Computed values

Within rev-vdW-DF2//r²SCAN+rVV10, the reaction 1/2 Br2(g) → Br(surface) on Ir(111) surface carrying 11.8 adsorbed bromine atoms per nm², with no termination before adsorption (periodic surface cell, 0.76 nm² in area) (remark: r2SCAN+rVV10 missed its lab check; a rebuilt layer, which a real surface needn't reach) is found to have an avg. reaction energy, zero to current coverage of -1.09 eV and a mean reaction energy between 7.9 nm⁻² and this coverage of -0.31 eV. Within r²SCAN, arsenic replacing selenium (As_Se) in ordered ZnSe₀.₂₅S₀.₇₅ in No. 215 (ordered phase of the alloy) is found to have a QTAIM charge of the As atom with the defect in the -1 charge state of -0.85 e. the gas-phase reaction Mo(CO)5(N2) → Mo(CO)4(N2) + CO was studied in PBE0-D3(BJ) (remark: this method missed its lab check), where its bond strength as the dissociation enthalpy at T = 298 K equals 165.3 kJ mol⁻¹ and its reaction entropy change at 298 K, 1 bar equals 164 J/(mol K). Within HSE06 on r²SCAN geometries, an O atom (bonded to 2 In and 1 Ga; 3.24 Å from the defect) at interstitial H (charge -1; as a hydroxyl; nearest metals Zn at 2.2 Å, Ga at 2.4 Å, Ga at 2.6 Å, In at 2.7 Å and Ga at 3.1 Å) in amorphous form of InGaZnO₄ (remark: such values missed their lab check; a learned potential made the glass; the structure isn't a minimum in HSE06; metals trap two of the electrons, and in HSE06 such forms are almost never as stable as charge +1; includes a lasting rearrangement of the glass) is found to have an electric quadrupole coupling constant C_Q of the O-17 nucleus of 5.26 MHz. Within ωB97M-V//ωB97X-D3(BJ), the electron-induced ion-pair dissociation of gaseous RhCl₂(NH₂) into NH₂⁺ and RhCl₂⁻ (remark: not checked against measurements; unsure, as CCSD(T) disagrees; a ground state's spin is unsure) is found to have a thermochemical onset at 0 K of 9.68 eV. η-AuSn₄ in No. 68 (crystal structure from r2SCAN, cell edges c, a, b in order of increasing length) was studied in HSE, where its specific Sharvin conductance, (001) plane equals 0.496 ×10¹⁵ S/m², its specific Sharvin conductance, (100) plane equals 0.556 ×10¹⁵ S/m², its specific Sharvin conductance, (010) plane equals 0.503 ×10¹⁵ S/m², its specific Sharvin conductance, (110) plane equals 0.558 ×10¹⁵ S/m², its specific Sharvin conductance, (101) plane equals 0.527 ×10¹⁵ S/m² and its specific Sharvin conductance, (011) plane equals 0.508 ×10¹⁵ S/m². polar orthorhombic (space group No. 29) HfO₂ co-substituted with Al (6.25% of cation sites) and Ce (3.12% of cation sites) plus compensating O-site vacancies (1.56% of O sites) (cell and ions relaxed to zero stress, single Hf₂₉Al₂CeO₆₃ SQS cell, single-domain state, 1 along the long axis, 3 along P measured from the fluorite phase) was studied in GGA-PBEsol (remark: not checked against measurements), where its second-order elastic constant C11 equals 340 GPa, its second-order elastic constant C22 equals 379 GPa, its second-order elastic constant C33 equals 368 GPa, its second-order elastic constant C23 equals 128 GPa, its second-order elastic constant C13 equals 110 GPa and its second-order elastic constant C12 equals 140 GPa. The reaction [C6H17N2Si]* + HfCpCl3 → Cl* + [C6H17N2Si]Hf(C5H5)Cl2* (HfCpCl3 = trichloro(cyclopentadienyl)hafnium) at a full inhibitor layer of bis(dimethylamino)dimethylsilane (bound by SiMe2(NMe2)2 → SiC6H17N2* + ½ H2; 1.9 per nm²) on bare Ru(0001) slab (1.57 nm² of surface per supercell) was studied in rev-vdW-DF2//r²SCAN+rVV10 (remark: not checked against measurements; from a constrained structure, not a true saddle), where its transition-state energy relative to the separated reactants equals 0.82 eV and its activation energy from the adsorbed state equals 1.33 eV.